1. W7MoTe16 (space group Pm): HSE06 cell volume per atom 28.8 Å3/atom
2. YbGa2N2 (space group P63/mmc), (10-10) facet: r²SCAN γ_surf 0.96 J m⁻²
3. Pd2CuSn4 (space group R-3m): r²SCAN shear modulus μ 30 GPa, Young's modulus of elasticity 81 GPa
4. HfGe2 (space group Fddd), (101) surface: r²SCAN vacuum work function 4.76 eV